DFT results

| Formula | System | Functional | Remark | ⁷¹Ga quadrupolar coupling constant C_Q [MHz] |
|---|---|---|---|---|
| a-InGaZnO$_4$ at a low density of 5.53 g/cm³ | Ga atom (bonded to 4 O; 3.21 Å from the defect) at an O vacancy (charge +2; the missing O was bonded to 1 In, 1 Ga and 2 Zn; nearest metals Ga at 2.4 Å, In at 2.5 Å, Zn at 2.5 Å, Zn at 2.8 Å and Ga at 3.2 Å) | HSE06 on r2SCAN geometries | such values missed their lab check; a learned potential made the glass | 15.6 |